Simulation summary

| compound | symmetry | functional | density of electronic states g(E) within roughly 0.2 eV on either side of the Fermi level [states/eV per atom] | largest single-site spin moment (m_max) [μB] | largest orbital moment magnitude on any atom [μB] |
|---|---|---|---|---|---|
| B1 Gd1 Pd3 | No. 221 | PBEsol+SOC | 0.797 | 6.730 | 0.085 |